Formula & System & Functional & Remark & Initial-state part of the C 1s shift (relative to C bonded to 3 C and Ru in gaseous Ru(dmbd)(CO)3, after adding the adsorbate-free surface's work function) [eV] \\
\hline
clean RuAl(110) slab & C atom (bonded to 3 C and Ru; one of 2 alike) of intact adsorbed tricarbonyl(2,3-dimethylbutadiene)ruthenium, coverage = 1.00/nm2 & r2SCAN ΔSCF on r2SCAN+rVV10 geometries & not checked against measurements; at best metastable, as a reacted form is lower & 0.30 \\